First-principles data

r2SCAN run on the Si vacancy on Si-terminated C40 NbSi2(10-11), top atoms shifted to the lowest form found in the cut's own cell (remark: not checked against measurements; its lowest form is 2 × Si vacancy plus Si adatom; a lower path may exist; this form of the face wouldn't be stable in equilibrium) finished: Vineyard hopping prefactor ν across [010] = 280 THz, magnitude of the imaginary mode frequency at the saddle point for the hop across [010] = 3.0 THz